Ag2VPO6 [C2/m], +2% biaxial strain in the (010) plane by DFT (PBEsol) => lowest optical phonon frequency at Γ (imaginary shown as negative) 11.49 1/cm, mean electronic dielectric constant ε∞ 5.127, long-wavelength refractive index n∞ averaged over polarisation directions 2.264
RbNiAsF₆ [P3, trigonal], with the lattice vectors of RbNiSbF₆ by HSE06 hybrid DFT => computed energy gap 5.4 eV
ZrS₂ [P6₃mc, hexagonal] by r2SCAN+rVV10 => crystallographic density Dx 3.718 g/cm3, average nearest-neighbor distance ⟨dNN⟩ 2.565 angstrom, unit cell dimension a 3.677 angstrom, c lattice constant 11.85 angstrom, mean Zr-site bond distance (CN = 6) 2.566 angstrom; vs experiment: ZrS2 (phase not stated): density = 3.87 g/cm³ (hexagonal)
Ti4CuZn [P4/mmm] by DFT (PBEsol) => ΔHf -0.1 eV per atom